Calculated properties

PBEsol+DMFT run on tetragonal Rh3CuAl2 [#123] finished: largest paramagnetic-state d-shell local moment at long times = 0.072 μB, largest instantaneous d-shell moment m_inst = 1.140 μB, quasiparticle mass renormalisation = 1.116
DFT-HSE06 run on monoclinic CrIrNi(010) [#11], 4.2 Å film (remark: doubtful: it includes the strain energy of another functional's geometry) finished: surface formation energy = 2.53 J m-2